{"compound": "gaseous WOCl4(py)", "system": "name: tetrachlorooxo(pyridine)tungsten", "method": "binary-encounter-Bethe (BEB) theory on G0W0 levels//ωB97X-D3(BJ)", "remark": "not checked against measurements", "total electron ionization cross section at 12 eV [Å²]": 0.877, "total electron ionization cross section at 15 eV [Å²]": 4.67, "total electron ionization cross section at 20 eV [Å²]": 12.2, "total electron ionization cross section at 30 eV [Å²]": 22.7, "total electron ionization cross section at 50 eV [Å²]": 31.2, "total electron ionization cross section at 70 eV [Å²]": 32.9}
{"compound": "gaseous Al(vinyl)3", "system": "name: trivinylaluminium", "method": "binary-encounter-Bethe (BEB) theory on G0W0 levels//ωB97X-D3(BJ)", "remark": "not checked against measurements", "total electron ionization cross section at 12 eV [Å²]": 1.16, "total electron ionization cross section at 15 eV [Å²]": 3.52, "total electron ionization cross section at 20 eV [Å²]": 7.88, "total electron ionization cross section at 30 eV [Å²]": 14.0, "total electron ionization cross section at 50 eV [Å²]": 18.5, "total electron ionization cross section at 70 eV [Å²]": 19.1}
{"compound": "gaseous GeF3(NH2)", "system": "name: aminotrifluorogermane", "method": "binary-encounter-Bethe (BEB) theory on G0W0 levels//ωB97X-D3(BJ)", "remark": "not checked against measurements", "total electron ionization cross section at 12 eV [Å²]": 0.00511, "total electron ionization cross section at 15 eV [Å²]": 0.219, "total electron ionization cross section at 20 eV [Å²]": 1.46, "total electron ionization cross section at 30 eV [Å²]": 4.14, "total electron ionization cross section at 50 eV [Å²]": 6.94, "total electron ionization cross section at 70 eV [Å²]": 8.03}
{"compound": "gaseous SbCl2(OiPr)", "system": "name: dichloro(isopropoxo)antimony", "method": "binary-encounter-Bethe (BEB) theory on Hartree-Fock orbitals with an ωB97M-V threshold", "remark": "not checked against measurements", "total electron ionization cross section at 12 eV [Å²]": 0.322, "total electron ionization cross section at 15 eV [Å²]": 2.04, "total electron ionization cross section at 20 eV [Å²]": 6.41, "total electron ionization cross section at 30 eV [Å²]": 12.7, "total electron ionization cross section at 50 eV [Å²]": 17.9, "total electron ionization cross section at 70 eV [Å²]": 19.0}
{"compound": "gaseous TiCl2(OH)2", "system": "name: dichlorodihydroxotitanium", "method": "binary-encounter-Bethe (BEB) theory on G0W0 levels//ωB97X-D3(BJ)", "remark": "not checked against measurements", "total electron ionization cross section at 12 eV [Å²]": 0.109, "total electron ionization cross section at 15 eV [Å²]": 1.82, "total electron ionization cross section at 20 eV [Å²]": 5.08, "total electron ionization cross section at 30 eV [Å²]": 9.53, "total electron ionization cross section at 50 eV [Å²]": 13.3, "total electron ionization cross section at 70 eV [Å²]": 14.2}
{"compound": "gaseous PdOBr", "system": "name: bromooxopalladium", "method": "binary-encounter-Bethe (BEB) theory on G0W0 levels//ωB97X-D3(BJ)", "remark": "not checked against measurements", "total electron ionization cross section at 12 eV [Å²]": 0.596, "total electron ionization cross section at 15 eV [Å²]": 2.16, "total electron ionization cross section at 20 eV [Å²]": 4.72, "total electron ionization cross section at 30 eV [Å²]": 8.02, "total electron ionization cross section at 50 eV [Å²]": 10.6, "total electron ionization cross section at 70 eV [Å²]": 11.2}
{"compound": "gaseous Si(OMe)3(OEt)", "system": "name: ethoxytrimethoxysilane", "method": "binary-encounter-Bethe (BEB) theory on G0W0 levels//ωB97X-D3(BJ)", "remark": "not checked against measurements", "total electron ionization cross section at 12 eV [Å²]": 0.344, "total electron ionization cross section at 15 eV [Å²]": 2.21, "total electron ionization cross section at 20 eV [Å²]": 7.17, "total electron ionization cross section at 30 eV [Å²]": 15.1, "total electron ionization cross section at 50 eV [Å²]": 22.2, "total electron ionization cross section at 70 eV [Å²]": 24.2}
{"compound": "gaseous InCl3(NHMe2)", "system": "name: trichloro(dimethylamine)indium", "method": "binary-encounter-Bethe (BEB) theory on G0W0 levels//ωB97X-D3(BJ)", "remark": "not checked against measurements", "total electron ionization cross section at 12 eV [Å²]": 0.474, "total electron ionization cross section at 15 eV [Å²]": 3.22, "total electron ionization cross section at 20 eV [Å²]": 8.27, "total electron ionization cross section at 30 eV [Å²]": 15.3, "total electron ionization cross section at 50 eV [Å²]": 21.2, "total electron ionization cross section at 70 eV [Å²]": 22.4}
{"compound": "gaseous Mg(OAc)2", "system": "name: bis(acetato)magnesium", "method": "binary-encounter-Bethe (BEB) theory on G0W0 levels//ωB97X-D3(BJ)", "remark": "not checked against measurements", "total electron ionization cross section at 12 eV [Å²]": 0.152, "total electron ionization cross section at 15 eV [Å²]": 1.38, "total electron ionization cross section at 20 eV [Å²]": 4.78, "total electron ionization cross section at 30 eV [Å²]": 10.3, "total electron ionization cross section at 50 eV [Å²]": 15.6, "total electron ionization cross section at 70 eV [Å²]": 17.1}
{"compound": "gaseous AlO2", "system": "name: aluminium dioxide", "method": "binary-encounter-Bethe (BEB) theory on G0W0 levels//ωB97X-D3(BJ)", "remark": "not checked against measurements", "total electron ionization cross section at 12 eV [Å²]": 0.276, "total electron ionization cross section at 15 eV [Å²]": 1.03, "total electron ionization cross section at 20 eV [Å²]": 2.39, "total electron ionization cross section at 30 eV [Å²]": 4.21, "total electron ionization cross section at 50 eV [Å²]": 5.82, "total electron ionization cross section at 70 eV [Å²]": 6.25}
{"compound": "gaseous CuF(hfac)", "system": "name: fluoro(hexafluoroacetylacetonato)copper", "method": "binary-encounter-Bethe (BEB) theory on G0W0 levels//ωB97X-D3(BJ)", "remark": "not checked against measurements", "total electron ionization cross section at 12 eV [Å²]": 0.106, "total electron ionization cross section at 15 eV [Å²]": 0.742, "total electron ionization cross section at 20 eV [Å²]": 3.30, "total electron ionization cross section at 30 eV [Å²]": 9.35, "total electron ionization cross section at 50 eV [Å²]": 16.4, "total electron ionization cross section at 70 eV [Å²]": 19.6}
{"compound": "gaseous AsCl2(OEt)", "system": "name: dichloro(ethoxy)arsine", "method": "binary-encounter-Bethe (BEB) theory on G0W0 levels//ωB97X-D3(BJ)", "remark": "not checked against measurements", "total electron ionization cross section at 12 eV [Å²]": 0.290, "total electron ionization cross section at 15 eV [Å²]": 2.26, "total electron ionization cross section at 20 eV [Å²]": 6.34, "total electron ionization cross section at 30 eV [Å²]": 12.1, "total electron ionization cross section at 50 eV [Å²]": 16.8, "total electron ionization cross section at 70 eV [Å²]": 17.8}